At the r²SCAN level, an O atom (bonded to 3 In and 1 Zn; 3.48 Å from the defect) at an O vacancy holding one H (charge -1; as H on metal; the missing O was bonded to 2 In and 1 Ga; nearest metals Ga at 1.5 Å, In at 1.7 Å, In at 2.3 Å, Ga at 3.8 Å and In at 3.9 Å) in amorphous In-Ga-Zn-O (In:Ga:Zn = 2:1:1) (remark: such values missed their lab check; a learned potential made the glass; metals trap two of the electrons, and in HSE06 such forms are almost never as stable as charge +1) shows a ¹⁷O QCC (C_Q) of -2.05 MHz and a η (EFG) of 0.74.

At the harmonic transition-state theory on rev-vdW-DF2 level, the surface reaction CH3NC(CH3)(O)NCH3_ads → CH3NC(CH3)O_ads + CH3N_ads over Ru(10-11) (remark: this method missed its lab check on barriers) shows a log10 of the forward rate constant in s⁻¹ at 200 °C of 8.7, a log10 of the forward rate constant in s⁻¹ at 300 °C of 9.6, a log10 of the forward rate constant in s⁻¹ at 400 °C of 10.2 and a lg(k_rev/s⁻¹) at 300 °C, site-normalised, unit coverages of -4.1.

According to r2SCAN on r2SCAN+rVV10 geometries, intact adsorbed GaCl3 on Si(100)-p(2×2) (clean, buckled dimers) (surface concentration Γ = 0.85 nm⁻²) (remark: partly dissociated, with a bond stretched by over 18%; at best metastable, as a reacted form is lower) has a change in the vacuum energy level from the adsorbate-free to the adsorbate-covered surface of 0.23 eV.

According to r2SCAN-D4//ωB97X-D3(BJ), gaseous TiCl3(NSi2H6) (name: trichloro(disilylamido)titanium) (remark: not checked against measurements; the ion is at best metastable) has an adiabatic ionization potential of 9.30 eV.